baddeleyite-type HfO2, calcium–copper defect pair (Ca_Hf–Cu_i), charge +2, spin 1/2, about C1 symmetry, nucleus: O with 3 Hf at 2.12 to 2.16 Å and 1 O at 2.30 Å, 2.3 Å from the atom with the most spin by HSE06 → net p spin on the atom (in its PAW sphere) 0.364 electrons